{"compound": "Li2B4O7 (dilithium tetraborate)", "space_group": "I41cd", "method": "r²SCAN", "% change in a per 1% change in cell volume": 0.16, "% change in c per 1% change in cell volume": 0.68}
{"compound": "α-arsenic", "method": "r2SCAN+rVV10", "% change in a per 1% change in cell volume": -0.03, "% change in c per 1% change in cell volume": 1.05}
{"compound": "Ta5Ge3", "space_group": "I4/mcm", "method": "r²SCAN", "% change in a per 1% change in cell volume": 0.29, "% change in c per 1% change in cell volume": 0.41}
{"compound": "MnFe6Ge6", "space_group": "P6/mmm", "method": "r²SCAN", "% change in a per 1% change in cell volume": 0.33, "% change in c per 1% change in cell volume": 0.35}
{"compound": "MnF4", "space_group": "I41/a", "method": "r2SCAN+U", "% change in a per 1% change in cell volume": -0.04, "% change in c per 1% change in cell volume": 1.08}
{"compound": "AuNb(PO4)2", "space_group": "C2/m", "method": "r²SCAN", "% change in a per 1% change in cell volume": 0.20, "per cent change in b-axis length for a unit-cell volume change of 1 per cent": 0.04, "% change in c per 1% change in cell volume": 0.90}
{"compound": "Mg2Al2Se5", "space_group": "P-3m1", "method": "r2SCAN+rVV10", "% change in a per 1% change in cell volume": 0.21, "% change in c per 1% change in cell volume": 0.57}
{"compound": "Pt3Al", "space_group": "I4/mcm", "method": "r²SCAN", "% change in a per 1% change in cell volume": 0.33, "% change in c per 1% change in cell volume": 0.33}